| crystal | space group | case | method | remark | result |
|---|---|---|---|---|---|
| SrPb3Ti4O12 | Amm2, No. 38 | In_Pb (site 1 of 3), 1 in 6 | HSE06 hybrid DFT | doubtful | computed max. energy gap near EF 1.275 eV |
| Mg2CoBr6 | P-31m | sheet, 1 layer | BEEF-vdW | - | total magnetic moment per atom 0.33 Bohr magnetons per atom |
| MgScNi | P4/mmm, No. 123 | (101)-oriented surface, 9.1 Å film | DFT-LDA | - | density of states within about 0.2 eV of the Fermi energy 0.791 states/eV per atom |
| TiPt3Si6 | P3m1, No. 156 | (11-20)-oriented surface, 7.6 Å film | HSE06 hybrid DFT | - | workfunction 4.82 eV |
| Cd2ZnSSe2 | P3m1, No. 156 | Al_Zn, 1 in 4 | PET-OMAD-S (machine-learned potential) | - | energy of substitution 0.04 eV |
| WCr2 | Fd-3m | Ni substituting for Cr, 1 in 16 | HSE06 hybrid DFT | doubtful: it includes the strain energy of another functional's geometry | energy of substitution -0.99 eV |
| Ti6Pt7Al16 | Fm-3m, No. 225 | In_Al (13-fold site), 1 in 16 | DFT-LDA | - | density of states within about 0.4 eV of the Fermi energy 0.347 states/eV per atom |
| V5Al3 | I-4m2 | - | WC | - | computed VBM–CBM gap 0.00 eV |